DFT results

At the r2SCAN+rVV10 with HSE06 band edges level, substitutional Mg on the Cu site in tetragonal AgCu₂NbSe₄ (P4̄2m) shows a zero phonon line (hole capture at charge 0) of 1.38 eV, a relaxation energy (hole capture at charge 0) of 0.05 eV, an emission peak if radiative (hole capture at charge 0) of 1.34 eV and an emission width at 300 K (hole capture at charge 0) of 0.12 eV.